{"compound": "tetragonal SnAl3Dy2La10", "space_group": "P4/mmm, No. 123", "method": "r²SCAN", "superconducting gap variation over the Fermi surface (r2SCAN) [%]": 31, "clean-limit coherence length [nm]": 12, "defect-free London length λ_L with the r2SCAN functional [nm]": 104, "r2SCAN-calculated λ × mean-squared phonon energy [meV²]": 111, "logarithmic average phonon frequency ω_log in r2SCAN [meV]": 6.5}